Calculated properties

compound; symmetry; system; method; remark; result
tetragonal IrCuIn4; P4/mmm; -; r²SCAN+rVV10; -; density of states within about 0.4 eV of the Fermi level 0.409 states/eV per atom
tetragonal SrCa2Zn2; I4/mmm; substitutional Ni on the Zn site, 25% Ni doping; OFR2; -; density of states within about 0.4 eV of the Fermi level 0.863 states/eV per atom
hexagonal Ta2Ti; P6_3/mmc; -; r2SCAN; -; density of states within about 0.4 eV of the Fermi level 1.110 states/eV per atom
monoclinic PtCuTe4; P2/m; -; HSE06; -; density of states within about 0.4 eV of the Fermi level 0.367 states/eV per atom
trigonal Ti3VAl2C2; P-3m1; substitutional B on the C site (site 2 of 3), 25% B doping; PBEsol; -; density of states within about 0.4 eV of the Fermi level 0.464 states/eV per atom
orthorhombic Zr4SiC2; Cmcm; substitutional P on the C site, 1 out of 8; PBEsol; doubtful: it relaxed to a cell whose proportions differ from the given one's by over 8%; density of states within about 0.4 eV of the Fermi level 0.488 states/eV per atom
Zr2NbSe6; -; substitutional As on the Se site (next to 1 Nb and 2 Zr) in a sheet, 1 out of 18; r²SCAN+D3(BJ)-ATM; doubtful; density of states within about 0.4 eV of the Fermi level 0.336 states/eV per atom
monoclinic La2Ag2Sn3; P2_1/m; neutral vacant La site (12-fold site), periodic cell with 28 atoms; LDA; -; density of states within about 0.4 eV of the Fermi level 0.375 states/eV per atom
1T-TiSe2; -; substitutional Te on the Ti site, 1 out of 9; rVV10; -; density of states within about 0.4 eV of the Fermi level 0.382 states/eV per atom
hexagonal ScTiNi; P-62m; substitutional Mg on the Sc site, 1 out of 9; HSE06; -; density of states within about 0.4 eV of the Fermi level 0.520 states/eV per atom
Ni6CuAl5; Immm; Fe substituting for Ni (next to 6 Al, 2 Cu and 6 Ni), 16.7% Fe; vdW-DF-cx; -; density of states within about 0.4 eV of the Fermi level 0.547 states/eV per atom
TaTi2C2Si; P-3m1; neutral Ti-on-Si antisite, 48-atom cell; r2SCAN; -; density of states within about 0.4 eV of the Fermi level 0.322 states/eV per atom
cubic ZrVMn4; F-43m; neutral antisite vanadium on the Mn sublattice, periodic cell with 24 atoms; r2SCAN; doubtful; "density of states within about 0.4 eV of the Fermi level 0.829 states/eV per atom; spin polarisation near the Fermi level 21.58 %; net spin moment of the cell 17.21 μB; largest spin moment on one atom 1.993 μB"
triclinic Ge5Si2C9; P1; substitutional Sn on the Ge site (site 2 of 5), 1 out of 15; PBEsol; -; density of states within about 0.4 eV of the Fermi level 0.173 states/eV per atom
rutile-type IrO2; -; substitutional Pt on the Ir site, 1 out of 8; optB88-vdW; -; density of states within about 0.4 eV of the Fermi level 0.472 states/eV per atom
cubic Sc3Ga; Pm-3m; -; LAK; -; density of states within about 0.4 eV of the Fermi level 1.337 states/eV per atom